orthorhombic Ga$_2$Al$_2$As$_3$Sb [#35] (+1% uniaxial strain along [010]) was studied in MACE-MPA-0 (machine-learned potential) (remark: without LO-TO splitting), where its highest zone-center phonon equals 318 cm⁻¹.

orthorhombic TiMoN [#74] was studied in SevenNet-l3i5 (machine-learned potential) (remark: doubtful: it relaxed to a cell whose proportions differ from the given one's by over 8%; without LO-TO splitting), where its highest zone-center phonon equals 605 cm⁻¹.